Computed values

clean h-La2O3(0001) surface, Cl atom (bonded to 3 La of the surface) of reacted Si2Cl6 (split into Cl4Si2 (on La and O) and 2 × Cl (on La)), coverage 0.83 × 10¹⁴ cm⁻² | r²SCAN ΔSCF on r²SCAN+rVV10 geometries (remark: not checked against measurements; other products may be lower) | initial-state part of the Cl 2p3/2 shift (relative to Cl bonded to Si in gaseous Si2Cl6): -2.60 eV
amorphous In2O3 capped with amorphous HfO2, added N atom (bonded to 2 In at 2.05 to 2.08 Å and 2 Hf at 2.08 to 2.16 Å; 0.2 Å into the amorphous In2O3 from the interface) at an O vacancy with 2 N in place of 2 O beside it (charge +5; spin moment 1 μB; 0.7 Å into the amorphous In2O3 from the interface) in a stack | PBEsol ΔSCF on HSE06 geometries (remark: atoms' shifts narrowly missed their lab check; one small model of the interface; the mean of any spin-split line; includes a wider rearrangement of the stack; an unsure alignment; atoms move off their sites; the defect has rebonded away from its first site) | core-level N 1s binding energy (from the valence band maximum of amorphous In2O3, calibrated to one measured line): 394.74 eV
cubic O3Y2, O vacancy adjacent to a Hf substitutional on Y, charge -1, on the Y site with 6 O at 2.25 to 2.33 Å, atom: Y with 5 O at 2.26 to 2.33 Å, 2.3 Å from the defect | HSE06 ΔSCF on r²SCAN geometries (remark: such values missed their lab check, which had only other elements; less sure, as charge may have moved towards the hole) | core-level Y 3d binding-energy shift (relative to the same site in the perfect crystal): -1.00 eV | core-level Y 3d binding-energy shift (relative to the mean over Y's sites in the perfect crystal): -0.92 eV
HfSi2 (Cmcm), interstitial Hf | r2SCAN meta-GGA (remark: not checked against measurements; its lowest form is Hf on Si's site plus Si interstitial; a lower path may exist) | migration volume (along a): 1.2 Å³ | Vineyard attempt frequency (along a): 19 THz | magnitude of the saddle's imaginary frequency (along a): 2.5 THz
diamond-cubic Ge, In-vacancy complex, at the measured lattice, charge -2, spin 1/2, about C2h symmetry, nucleus: In with 6 Ge at 2.83 to 2.86 Å, part of the defect, 2.85 Å from the atom with the most spin | r²SCAN on HSE06 geometries (remark: probably depends on the cell's size; sensitive to the k-mesh; the isotropic part lacks core polarization; in a test radical the isotropic part was over 25% off the all-electron value) | isotropic ¹¹⁵In hyperfine coupling a: -210 MHz | axial ¹¹⁵In hyperfine coupling b (A∥ = a + 2b): 1.84 MHz
AlAs:S (F-43m, N_S = 6.8×10²⁰ cm⁻³, 3.12% of As sites), periodically doped with neutral impurities, r2SCAN cell parameters from before doping, excluding SOC | LAK on r²SCAN geometries (remark: not checked against measurements) | shift of the valence band edge on doping (aligned at the host's cores): -0.058 eV | spectral weight kept by the valence band edge: 97 % | share of the valence band edge on S: 0.8 % | shift of the conduction band edge on doping (aligned at the host's cores): -0.044 eV | spectral weight kept by the conduction band edge: 96 % | share of the conduction band edge on S: 3.3 %
the first intermediate in the aqueous cleavage of the Si-O bond of SiF3-OSi(OH)3 (a cluster model of SiO2) by water, 6 further explicit waters, in pure water, associative path; at this point: adduct | ωB97M-V/SMD//B3LYP-D4 | Si-O Wiberg bond order (bond to the leaving group): 0.70 | intrinsic atomic orbital charge on the central Si: 2.03 e | intrinsic atomic orbital charge on the leaving O: -1.03 e
cubic cobalt silicide CoSi2 (Fm-3m), phosphorus trapped by the cobalt vacancy, P adjacent to 8 Si | PBEsol on rescaled r²SCAN geometries (remark: not checked against measurements) | binding energy of interstitial P to the vacancy (positive if they attract, without zero-point energy): 1.66 eV | binding energy of interstitial P to the vacancy (positive if they attract, with zero-point energy from r2SCAN): 1.67 eV
reaction Ir(hfac)(CO)2* → Ir(CO)2* + hfac* on Ir(111) precovered with 4.3 C2H5 per nm², 1.61 nm² cell, hfac: hexafluoroacetylacetonate | RPBE//rev-vdW-DF2 (remark: the barrier may be too high, as the path starts above the reactants' lowest state; any barrier to entering the layer is left out) | energy of the transition state relative to the gas-phase reactant: 4.36 eV
Al2O3 on (001) silicon, O atom (bonded to 3 Al at 1.87 to 1.90 Å; 5.0 Å from the defect's centre; 4.5 Å into the amorphous Al2O3 from the other interface) at an O vacancy (charge +2; 6.7 Å into the amorphous Al2O3 from the interface) in a stack | PBEsol ΔSCF on HSE06 geometries (remark: atoms' shifts narrowly missed their lab check; one small model of the interface; includes a wider rearrangement of the stack; atoms move off their sites; a final state kept from drawing electrons into an empty level) | core-level O 1s binding-energy shift (relative to the same atom without the defect): 2.27 eV | initial-state part of the O 1s shift (relative to the same atom without the defect): 2.51 eV | final-state (screening) part of the O 1s shift (relative to the same atom without the defect): -0.24 eV
wurtzite GaN (P6_3mc), N vacancy adjacent to a Mn substitutional on Ga, charge 0, spin 5/2, about Cs symmetry, nucleus: Ga with 4 N at 1.92 to 1.96 Å, 3.18 Å from the atom with the most spin, mean of 2 alike | r²SCAN on HSE06 geometries (remark: the isotropic part lacks core polarization; in a test radical the isotropic part was over 25% off the all-electron value) | isotropic ⁶⁹Ga hyperfine coupling a: 10.1 MHz | axial ⁶⁹Ga hyperfine coupling b (A∥ = a + 2b): 0.71 MHz
bare anatase TiO2(101), surface Ti atom (bonded to 5 O, and to S of the adsorbate; 0.7 Å below the adsorbate-free surface's top heavy atom) beside intact adsorbed EtSH, coverage 0.86 per nm² | PBEsol ΔSCF on r²SCAN+rVV10 geometries (remark: its lab check passed, but had no case like this; less sure for a transition metal in a compound) | core-level Ti 2p3/2 binding-energy shift (relative to the substrate's own line): -0.10 eV
α-Al2O3, Ni at an interstitial site, charge -1, spin 1/2, about C1 symmetry, nucleus: Al with 6 O at 1.91 to 2.01 Å and 1 Ni at 2.22 Å, 2.22 Å from the atom with the most spin | PBEsol on HSE06 geometries (remark: this charge is never the stable one; the isotropic part lacks core polarization) | isotropic ²⁷Al hyperfine coupling a: 147 MHz | axial ²⁷Al hyperfine coupling b (A∥ = a + 2b): 5.09 MHz
Au substituting for Ta in amorphous Ta4N, mean value over the sites sampled | r2SCAN meta-GGA (remark: not checked against measurements; a learned potential made the glass; some hops differ from the host atom's; only 2 sites gave a value; sites were chosen for an easy hop of the host's atom) | binding energy to a neighbouring Ta vacancy (positive if they attract): 0.02 eV | activation energy of the vacancy hop relative to Ta's own (barrier difference less binding): 0.20 eV
zinc blende AsGa, H at an interstitial site adjacent to an O substitutional on As, charge 0, C3v symmetry, local vibrational mode: the highest of 4, mainly a stretch of Ga-H | r2SCAN meta-GGA (remark: the cell may be too small) | harmonic wavenumber: 2090 cm-1 | harmonic wavenumber (64-site cell, one k-point): 2067 cm-1 | harmonic wavenumber (D in place of the defect's H): 1487 cm-1
amorphous In-Ga-Zn oxide (In:Ga:Zn = 1:1:2), Zn atom (bonded to 4 O; 3.72 Å from the defect) at interstitial H (charge +1; as a hydroxyl; nearest metals Ga at 2.4 Å, Zn at 2.5 Å, Ga at 2.7 Å, Zn at 2.8 Å and In at 2.9 Å) | HSE06 on r²SCAN geometries (remark: such values missed their lab check; a learned potential made the glass) | quadrupole coupling C_Q of ⁶⁷Zn: 22.6 MHz
amorphous In-Ga-Zn oxide (In:Ga:Zn = 1:2:1), O atom (bonded to 1 In and 2 Ga; 3.22 Å from the defect) at interstitial H (charge -1; as a hydroxyl; nearest metals Ga at 2.3 Å, Ga at 2.4 Å, In at 2.5 Å, Ga at 2.6 Å and In at 2.9 Å) | HSE06 on r²SCAN geometries (remark: such values missed their lab check; a learned potential made the glass; metals trap two of the electrons, and in HSE06 such forms are almost never as stable as charge +1; includes a lasting rearrangement of the glass) | quadrupole coupling C_Q of ¹⁷O: 6.22 MHz
hexagonal GeO2, Cr substitutional on Ge | HSE06 hybrid DFT (remark: less sure for a partly filled d or f shell; the host's gap may be too narrow; this method missed its lab check) | transition level below conduction band (0/-1): 0.93 eV
α-quartz SiO2(0001) with 9.7 geminal silanols per nm² after substituting Cl for 9.7 OH per nm², one impact of a neutral 50 eV Ar atom, normal incidence, aim point 0.1 Å from the highest-lying Si, line–atom distances 1.31 Å (Cl, 1.5 Å above top) and 0.10 Å (Si, at top), 0 K slab | r²SCAN molecular dynamics (remark: not checked against measurements; one trajectory, not a mean) | kinetic energy of the reflected Ar: 1.45 eV | share of its energy that the reflected Ar keeps: 2.9 % | exit angle of the reflected Ar (from the normal): 18 degrees | scattering angle of the reflected Ar (from its incident direction): 162 degrees | kinetic energy of the Cl2 ejected from the front: 3.40 eV | exit angle of the Cl2 ejected from the front (from the normal): 12 degrees
wurtzite GaN with 16.7% Ca and 16.7% Ti on the cation sublattice, ε = 0% (biaxial), (0001) film, Ga32Ca8Ti8N48 SQS supercell, collective wurtzite-to-wurtzite inversion via the layered-hexagonal geometry | r2SCAN meta-GGA (remark: not checked against measurements) | switching barrier: 382.7 meV per formula unit | energy of the reversed state relative to the start, with the dopants left in place: 1.0 meV per formula unit | spontaneous polarization (half the charge switched along c): 120.1 μC/cm²
bare monoclinic HfO2(-111), Cl atom (bonded to 2 Hf of the surface) of reacted PCl3 (split into Cl2P (on Hf and O) and Cl (on Hf)), coverage 0.76 per nm² | r²SCAN ΔSCF on r²SCAN+rVV10 geometries (remark: not checked against measurements; other products may be lower) | core-level Cl 2p3/2 binding-energy shift (relative to Cl bonded to P in gaseous PCl3): -2.89 eV | initial-state part of the Cl 2p3/2 shift (relative to Cl bonded to P in gaseous PCl3): -1.46 eV | final-state (screening) part of the Cl 2p3/2 shift (relative to Cl bonded to P in gaseous PCl3): -1.43 eV
H_O in a-InWO (In:W = 5:1), mean across sites | HSE06 (relaxed in HSE06) + transition-state theory with r²SCAN prefactors (remark: a learned potential made the glass; not checked against measurements; in r2SCAN it would probably ionise first at some sites) | log10 of the lowest-barrier hop's rate per second (charge +1, from H on metal to a hydroxyl, at 100 °C): -1.5 | log10 of the lowest-barrier hop's rate per second (charge +1, from H on metal to a hydroxyl, at 250 °C): 2.6 | log10 of the lowest-barrier hop's rate per second (charge +1, from H on metal to a hydroxyl, at 400 °C): 5.0
amorphous InGaZnO_x (In/Ga/Zn molar ratio 2/3/1), Ga atom (bonded to 4 O; 3.54 Å from the defect) at an O vacancy with one H 3.0 Å away (charge -1; as H on metal; the missing O was bonded to 2 Ga and 1 Zn; the metals nearest to the vacant site are Zn at 1.8 Å, In at 2.0 Å, In at 2.5 Å, Ga at 3.3 Å and Ga at 3.5 Å) | LAK on r²SCAN geometries (remark: such values missed their lab check; a learned potential made the glass; metals trap two of the electrons, and in HSE06 such forms are almost never as stable as charge +1; includes a lasting rearrangement of the glass) | quadrupole coupling C_Q of ⁷¹Ga: 12.0 MHz
cubic nickel silicide NiSi2 (Fm-3m), vanadium substitutional on Ni | optB86b-vdW on r²SCAN geometries | magnetic moment of V: 0.45 μB